First-principles data

gas-phase reaction CH4 → CH3 + H by a collision-limit estimate on r2SCAN-D4//PBE0-D3(BJ) with Lindemann falloff (remark: not checked against measurements) => log10 of an upper bound on the rate constant in s⁻¹ at 300 °C, in 100 Pa of N2 -25.2
cyclo[CH2CH2CH2CHCH] adsorbed on Ir(111) by optB88-vdW//rev-vdW-DF2 (remark: the same calculation in rev-vdW-DF2 missed its lab check on binding energies) => harmonic Gibbs free energy of adsorption at 10 Pa and 200 °C -0.16 eV, harmonic Gibbs free energy of adsorption at 10 Pa and 300 °C 0.13 eV, harmonic Gibbs free energy of adsorption at 10 Pa and 400 °C 0.41 eV
reaction WOF2(g) + e⁻ → WF2(g) + O⁻(g) by PBE0-D3(BJ)//ωB97X-D3(BJ) (remark: not checked against measurements; a ground state's spin is unsure) => E_th (thermochemical, 0 K) 6.03 eV
H at the Σ17 (410)[001] symmetric tilt grain boundary in fcc Cu, interstitial, 3.79 solute atoms/nm² by r2SCAN => minimum H-Cu distance 1.74 Å, net atomic charge of the H solute from Bader analysis -0.29 e, expansion normal to the boundary relative to the clean boundary 0.10 Å